Calculated properties

Calculations on an F atom (bonded to Cl) of intact adsorbed ClF3 on hydroxylated anatase TiO₂(001) slab with 4.7 terminally bound OH per nm² of surface (adsorbed at a surface density of 0.78 × 10¹⁴ per cm²) with HSE06 ΔSCF on r2SCAN+rVV10 geometries (remark: not checked against measurements; the real surface's full reconstruction is left out; partly dissociated, with a bond stretched by over 18%; less sure, as electrons probably drifted into a level that the hole pulls down) yield an EB(F 1s) minus mean EB of the 3 F bonded to Cl in gaseous ClF₃ of -3.64 eV.
With ωB97M-V/SMD//B3LYP-D4, we obtain for the aqueous cleavage of the Sn-O bond of Sn(OH)3-OGa(OH)2(H2O) (a cluster model of an oxide of In, Ga, Zn or Sn, such as IGZO or ITO) by water (pure-water hydrolysis, 3 explicit water molecules added) (remark: this method missed its lab check; the metal has fewer neighbors than in many solids, so may react far more easily than its film; the metal may hold too few waters; ωB97M-V's barriers on metals are below measured ones; forms with a further bridge, which can be much lower, were left out) an electronic part (gas phase) of the Gibbs activation barrier at 25 °C of 17.3 kJ/mol, a continuum solvation contribution to ΔG‡ at 25 °C of 37.1 kJ/mol, a ΔZPVE term in ΔG‡ (25 °C) of -0.5 kJ/mol and an entropic contribution (−TΔS‡) to the Gibbs free energy of activation at 25 °C of 2.2 kJ/mol.
Calculations on a surface Ir atom (bonded to 9 Ir, and to S of the adsorbate; 1.0 Å below the adsorbate-free surface's top heavy atom) beside intact adsorbed SF4 on Ir(111) surface with a 1/4 ML (2×2) oxygen overlayer in fcc hollow sites (adsorbed at a surface density of 0.98 × 10¹⁴ per cm²) with PBEsol ΔSCF on r2SCAN+rVV10 geometries (remark: its lab check passed, but had no case like this; at best metastable, as a reacted form is lower) yield a BE(Ir 4f7/2) relative to the Fermi edge with single-line experimental calibration of 60.54 eV and a ΔEB(Ir 4f7/2) relative to the substrate line of -0.27 eV.
With r2SCAN on r2SCAN+rVV10 geometries, we obtain for a C atom (bonded to H, 2 C and Zr; one of 5 alike) of intact adsorbed ZrCp(NMe2)3 on clean, distorted cubic TaN(100) surface (adsorbed at a surface density of 0.65 × 10¹⁴ per cm²) (remark: the thin slab distorts; the surface is metastable, as it has a lower form) a ground-state QTAIM charge of C of -0.15 e.
With HSE06 on r2SCAN geometries, we obtain for a Ga atom (bonded to 4 O; 3.78 Å from the defect) at an O vacancy with one H 2.2 Å away (charge -1; as H on metal; the missing O was bonded to 2 Ga and 2 Zn; the metals nearest to the vacant site are Ga at 1.4 Å, Ga at 1.6 Å, Zn at 2.1 Å, Zn at 2.6 Å and Zn at 2.7 Å) in a-Ga-Zn-O (cation ratio Ga:Zn = 1:1) (remark: such values missed their lab check; a learned potential made the glass; metals trap two of the electrons) a ⁷¹Ga C_Q of 14.2 MHz.
Calculations on As on O's site in bixbyite In2O3 (Ia-3) (charge +2, spin 1/2, about C1 symmetry, nucleus: In with 4 O at 2.06 to 2.17 Å and 1 As at 2.43 Å, 2.43 Å from the atom with the most spin) with PBEsol on HSE06 geometries (remark: this charge is never the stable one; the isotropic part lacks core polarization) yield a ¹¹⁵In isotropic hyperfine constant of -78.6 MHz and a ¹¹⁵In anisotropic HF coupling A_aniso (A∥ = A_iso + 2A_aniso) of 4.01 MHz.
With HSE06, we obtain for an O atom occupying an As lattice site complexed with a Te atom occupying an As lattice site (O_{As}–Te_{As}) in zinc-blende GaAs (F-43m) (charge +1, spin 1/2, about C1 symmetry, nucleus: Ga with 1 O at 1.97 Å, 2 As at 2.44 to 2.48 Å and 1 Te at 2.74 Å, 3.84 Å from the atom with the most spin) (remark: this charge is never the stable one; the isotropic part lacks core polarization) an isotropic hyperfine parameter a(⁶⁹Ga) of 122 MHz and an axial hyperfine coupling constant b of ⁶⁹Ga (with A∥ = a + 2b) of 3.67 MHz.
Calculations on the gas-phase reaction of WOCl₄ with HN(CH₃)₂ giving WO(N(CH₃)₂)Cl₃ and HCl with ωB97M-V//ωB97X-D3(BJ) yield a κ_Eck at 100 °C for the highest-lying TS of 1.3, a κ_Eck at 200 °C for the highest-lying TS of 1.2, a κ_Eck at 300 °C for the highest-lying TS of 1.1 and a κ_Eck at 400 °C for the highest-lying TS of 1.1.